Simulation summary

When LiAl(SeO4)2 (C2) is calculated with r2SCAN, the E_form is -1.41 eV atom⁻¹.
When Bi2SnTe4 (R-3m) is calculated with HSE06 with spin-orbit coupling, the energy gap E_g from HSE06 with spin-orbit interaction is 0.00 eV and the signed inversion gap at the HSE06 level (positive if normal, negative if inverted) is -0.18 eV.
We ran r2SCAN on Y3SnH4 (P4/mmm) and found that its modulus of elasticity in shear is 33.9 GPa and its E is 88.9 GPa.
We ran r²SCAN+rVV10 on iron monosulfide (I-4m2) and found that its total magnetic moment per atom is 0.00 Bohr magnetons per atom.